First-principles data

r²SCAN + one-dimensional multiphonon theory with HSE06 coupling predicts that interstitial W in zinc-blende GaAs (F-43m) (net spin 1 μB at charge +1 and 0 μB at charge 0) (remark: from an extrapolated curve; other routes probably dominate; such values missed their lab check badly, and real capture can be far faster) has a σp(T = 300 K) for direct multiphonon capture of a hole at a defect of charge 0 of 5.7e-23 cm². DD-r²SCAN + one-dimensional multiphonon theory with HSE06 coupling predicts that germanium incorporated on the silicon sublattice neighboring hydrogen at an interstitial site in β-silicon nitride (No. 176) (net spin 1 μB at charge 0 and 0 μB at charge -1) (remark: it has rearranged away from the named sites; one charge is never the lowest (negative U); from an extrapolated curve; other routes probably dominate; such values missed their lab check badly, and real capture can be far faster) has a σp(T = 300 K) for direct multiphonon capture of a hole at a defect of charge -1 of 2.8e-21 cm².